DFT results

When C20H10N4O2 in P-1 is calculated with r2SCAN+rVV10 shifted to the HSE06 gap, the n(0) is 2.12, the high-frequency relative permittivity is 4.49, the index of refraction at 589 nm is 2.67, the Δn(λ → ∞) is 0.901, the Δn at 589 nm is 2.080 and the absorption threshold for vertical transitions at α = 1 μm⁻¹ is 1.84 eV.

We ran r2SCAN+rVV10 shifted to the HSE06 gap on GdYO2Br2 in P4mm, No. 99 and found that its n(0) is 1.98, its high-frequency relative permittivity is 3.94, its index of refraction at 589 nm is 2.02, its Δn(λ → ∞) is 0.086, its Δn at 589 nm is 0.091 and its V_d is 39.

When Ca2ThPuN4 in P2/m, No. 10 is calculated with r2SCAN shifted to the HSE06 gap, the n(0) is 2.72, the high-frequency relative permittivity is 7.41, the index of refraction at 589 nm is 3.57, the Δn(λ → ∞) is 0.390, the Δn at 589 nm is 1.426 and the absorption threshold for vertical transitions at α = 1 μm⁻¹ is 1.79 eV.

When SrGaOsO6 in P312, No. 149 is calculated with r2SCAN shifted to the HSE06 gap, the n(0) is 2.46, the high-frequency relative permittivity is 6.06, the index of refraction at 589 nm is 2.14, the Δn(λ → ∞) is 0.305, the Δn at 589 nm is 0.481 and the absorption threshold for vertical transitions at α = 1 μm⁻¹ is 1.49 eV.

When HAsTeO5 in P21/c, No. 14 is calculated with r2SCAN+rVV10 shifted to the HSE06 gap, the n(0) is 1.92, the high-frequency relative permittivity is 3.70, the index of refraction at 589 nm is 1.97, the Δn(λ → ∞) is 0.115, the Δn at 589 nm is 0.131 and the V_d is 30.

We ran r2SCAN shifted to the HSE06 gap on Li2Sc(HPO4)(PO4) in P21, No. 4 and found that its n(0) is 1.63, its high-frequency relative permittivity is 2.66, its index of refraction at 589 nm is 1.65, its Δn(λ → ∞) is 0.020, its Δn at 589 nm is 0.021 and its V_d is 66.

When Rb2CaZnF6 in Fm-3m is calculated with r2SCAN shifted to the HSE06 gap, the n(0) is 1.47, the high-frequency relative permittivity is 2.15, the index of refraction at 589 nm is 1.47, the V_d is 110, the absorption threshold for vertical transitions at α = 1 μm⁻¹ is 8.95 eV and the calculated absorption onset relative to the band gap is 0.95 eV.

When Ca2TiReO6 in P21/m, No. 11 is calculated with r2SCAN+U shifted to the HSE06 gap, the n(0) is 2.58, the high-frequency relative permittivity is 6.66, the index of refraction at 589 nm is 3.14, the Δn(λ → ∞) is 0.136, the Δn at 589 nm is 0.298 and the absorption threshold for vertical transitions at α = 1 μm⁻¹ is 2.46 eV.

When C3H7Br2NO2Pb in P21/c, No. 14 is calculated with r2SCAN shifted to the HSE06 gap+SOC, the n(0) is 1.98, the high-frequency relative permittivity is 3.90, the index of refraction at 589 nm is 2.11, the Δn(λ → ∞) is 0.194, the Δn at 589 nm is 0.353 and the absorption threshold for vertical transitions at α = 1 μm⁻¹ is 2.68 eV.

We ran r2SCAN+rVV10 shifted to the HSE06 gap on BaSc2Se4 in Pnma, No. 62 and found that its n(0) is 2.68, its high-frequency relative permittivity is 7.16, its index of refraction at 589 nm is 3.00, its Δn(λ → ∞) is 0.082, its Δn at 589 nm is 0.126 and its absorption threshold for vertical transitions at α = 1 μm⁻¹ is 2.37 eV.

We ran r2SCAN shifted to the HSE06 gap on hexagonal gadolinium trihydroxide and found that its n(0) is 1.77, its high-frequency relative permittivity is 3.13, its index of refraction at 589 nm is 1.79, its Δn(λ → ∞) is 0.023, its Δn at 589 nm is 0.027 and its V_d is 55.

When BaMnCm2S5 in I4/mcm is calculated with r2SCAN shifted to the HSE06 gap, the n(0) is 2.63, the high-frequency relative permittivity is 6.91, the index of refraction at 589 nm is 2.87, the Δn(λ → ∞) is 0.016, the Δn at 589 nm is 0.027 and the absorption threshold for vertical transitions at α = 1 μm⁻¹ is 2.42 eV.

We ran r2SCAN+U shifted to the HSE06 gap on Ba2CrO4 in P21/m, No. 11 and found that its n(0) is 1.93, its high-frequency relative permittivity is 3.74, its index of refraction at 589 nm is 1.98, its Δn(λ → ∞) is 0.087, its Δn at 589 nm is 0.102 and its V_d is 26.

When Sr2AcPaSb4 in P2/m, No. 10 is calculated with r2SCAN+rVV10 shifted to the HSE06 gap, the n(0) is 3.85, the high-frequency relative permittivity is 14.8, the index of refraction at 589 nm is 3.13, the Δn(λ → ∞) is 0.358, the Δn at 589 nm is 0.283 and the absorption threshold for vertical transitions at α = 1 μm⁻¹ is 0.65 eV.

We ran r2SCAN shifted to the HSE06 gap on Sc2(SeO3)2(SeO4) in P21/c, No. 14 and found that its n(0) is 1.81, its high-frequency relative permittivity is 3.26, its index of refraction at 589 nm is 1.84, its Δn(λ → ∞) is 0.135, its Δn at 589 nm is 0.146 and its V_d is 38.

When Rb2EuP2O7 in C2/c, No. 15 is calculated with r2SCAN shifted to the HSE06 gap, the n(0) is 1.59, the high-frequency relative permittivity is 2.54, the index of refraction at 589 nm is 1.61, the Δn(λ → ∞) is 0.024, the Δn at 589 nm is 0.025 and the absorption threshold for vertical transitions at α = 1 μm⁻¹ is 4.05 eV.

When NaNi(SO4)2 in P-3, No. 147 is calculated with r2SCAN+U shifted to the HSE06 gap, the n(0) is 2.53, the high-frequency relative permittivity is 6.41, the Δn(λ → ∞) is 1.274, the Δn at 589 nm is 1.053, the absorption threshold for vertical transitions at α = 1 μm⁻¹ is 1.25 eV and the calculated absorption onset relative to the band gap is 0.10 eV.

When V2O3 in P-1 is calculated with r2SCAN+U shifted to the HSE06 gap, the n(0) is 2.36, the high-frequency relative permittivity is 5.56, the index of refraction at 589 nm is 2.54, the Δn(λ → ∞) is 0.159, the Δn at 589 nm is 0.241 and the absorption threshold for vertical transitions at α = 1 μm⁻¹ is 2.69 eV.

We ran r2SCAN shifted to the HSE06 gap on Sr3WN4 in C2/c and found that its n(0) is 2.20, its high-frequency relative permittivity is 4.85, its index of refraction at 589 nm is 2.30, its Δn(λ → ∞) is 0.029, its Δn at 589 nm is 0.033 and its V_d is 16.

When Na6FeS4 in P63mc is calculated with r2SCAN shifted to the HSE06 gap, the n(0) is 1.87, the high-frequency relative permittivity is 3.50, the index of refraction at 589 nm is 1.94, the Δn(λ → ∞) is 0.026, the Δn at 589 nm is 0.052 and the absorption threshold for vertical transitions at α = 1 μm⁻¹ is 2.45 eV.

We ran r2SCAN+rVV10 shifted to the HSE06 gap on W2MoTe6 in P-6m2, No. 187 and found that its n(0) is 3.72, its high-frequency relative permittivity is 13.9, its index of refraction at 589 nm is 4.46, its Δn(λ → ∞) is 0.802, its Δn at 589 nm is 1.165 and its absorption threshold for vertical transitions at α = 1 μm⁻¹ is 1.43 eV.

When PdHfF6 in Fm-3m, No. 225 is calculated with r2SCAN shifted to the HSE06 gap, the n(0) is 1.48, the high-frequency relative permittivity is 2.20, the index of refraction at 589 nm is 1.50, the V_d is 38, the absorption threshold for vertical transitions at α = 1 μm⁻¹ is 4.64 eV and the calculated absorption onset relative to the band gap is 0.00 eV.

When K2Tl3NpS6 in C2/m is calculated with r2SCAN+rVV10 shifted to the HSE06 gap, the n(0) is 2.70, the high-frequency relative permittivity is 7.28, the index of refraction at 589 nm is 3.42, the Δn(λ → ∞) is 0.371, the Δn at 589 nm is 0.873 and the absorption threshold for vertical transitions at α = 1 μm⁻¹ is 2.17 eV.

We ran r2SCAN shifted to the HSE06 gap+SOC on IrTe2Cl in R3m and found that its n(0) is 3.25, its high-frequency relative permittivity is 10.5, its index of refraction at 589 nm is 4.23, its Δn(λ → ∞) is 0.393, its Δn at 589 nm is 1.088 and its absorption threshold for vertical transitions at α = 1 μm⁻¹ is 1.44 eV.

When AgPtTeO6 in C2/c, No. 15 is calculated with r2SCAN shifted to the HSE06 gap, the n(0) is 3.07, the high-frequency relative permittivity is 9.41, the index of refraction at 589 nm is 1.69, the Δn(λ → ∞) is 0.701, the Δn at 589 nm is 0.898 and the absorption threshold for vertical transitions at α = 1 μm⁻¹ is 1.36 eV.

When Tl2UPuO6 in Fm-3m, No. 225 is calculated with r2SCAN shifted to the HSE06 gap, the n(0) is 2.35, the high-frequency relative permittivity is 5.53, the index of refraction at 589 nm is 2.46, the V_d is 14, the absorption threshold for vertical transitions at α = 1 μm⁻¹ is 2.86 eV and the calculated absorption onset relative to the band gap is 0.26 eV.

We ran r2SCAN shifted to the HSE06 gap on Tl3MgHg2F9 in P-3m1 and found that its n(0) is 1.79, its high-frequency relative permittivity is 3.20, its index of refraction at 589 nm is 1.82, its Δn(λ → ∞) is 0.003, its Δn at 589 nm is 0.003 and its V_d is 32.

When K2Na2Eu4Ta2O13 in C2/c, No. 15 is calculated with r2SCAN shifted to the HSE06 gap, the n(0) is 1.85, the high-frequency relative permittivity is 3.44, the index of refraction at 589 nm is 1.90, the Δn(λ → ∞) is 0.026, the Δn at 589 nm is 0.035 and the V_d is 21.

When defect chalcopyrite zinc gallium telluride in I-4, No. 82 is calculated with r2SCAN shifted to the HSE06 gap+SOC, the n(0) is 2.99, the high-frequency relative permittivity is 8.91, the index of refraction at 589 nm is 3.56, the Δn(λ → ∞) is 0.001, the Δn at 589 nm is 0.037 and the absorption threshold for vertical transitions at α = 1 μm⁻¹ is 1.91 eV.

When NpZrN2Te in P21/m, No. 11 is calculated with r2SCAN shifted to the HSE06 gap, the n(0) is 3.16, the high-frequency relative permittivity is 10.0, the index of refraction at 589 nm is 3.59, the Δn(λ → ∞) is 0.254, the Δn at 589 nm is 0.316 and the absorption threshold for vertical transitions at α = 1 μm⁻¹ is 1.67 eV.

When szomolnokite (FeSO4·H2O) in C2/c is calculated with r2SCAN+U shifted to the HSE06 gap, the n(0) is 1.65, the high-frequency relative permittivity is 2.72, the index of refraction at 589 nm is 1.66, the Δn(λ → ∞) is 0.062, the Δn at 589 nm is 0.065 and the V_d is 60. Experimentally, it has a refractive index of 1.624 (szomolnokite, at 589 nm, single tabulated value).

We ran r2SCAN+rVV10 shifted to the HSE06 gap on Ba5TeS4 in C2/m and found that its n(0) is 2.17, its high-frequency relative permittivity is 4.71, its index of refraction at 589 nm is 2.30, its Δn(λ → ∞) is 0.005, its Δn at 589 nm is 0.010 and its absorption threshold for vertical transitions at α = 1 μm⁻¹ is 2.75 eV.